The ligand transfer F* + SiHCl(CH3)2 → Cl* + SiHF(CH3)2, which hands Cl to a top Hf atom (originally bonded to 5 F and 1 O) on a-HfO2 with an areal fluorine density of 6.7×10¹⁴ cm⁻² (periodic surface cell, 1.19 nm² in area) was studied in RPBE//r²SCAN+rVV10 (remark: r2SCAN+rVV10 missed its lab check on barriers; a higher saddle may lie on the way; one patch of a glass that a learned potential made; the barrier may be largely the molecule's release from another site; the surface is metastable, as it has a lower form), where its activation barrier relative to the adsorbed state equals 0.72 eV, its saddle-point energy relative to the separated reactants equals 0.87 eV, its ETS − E_products(ads) equals 0.59 eV and its overall energy barrier, desorption included (largest energy rise from any state to any later state) equals 0.87 eV. Within r2SCAN, an O atom (bonded to 4 Zn; 3.05 Å from the defect) at an O vacancy (charge 0; the missing O was bonded to 4 Zn; nearest metals Zn at 1.6 Å, Zn at 1.7 Å, Zn at 1.7 Å, Zn at 1.9 Å and Zn at 3.7 Å) in amorphous ternary oxide containing gallium and zinc in a mole ratio of 1 to 5 (remark: such values missed their lab check; a learned potential made the glass) is found to have a ¹⁷O QCC (C_Q) of -1.90 MHz and a quadrupolar asymmetry of 0.76.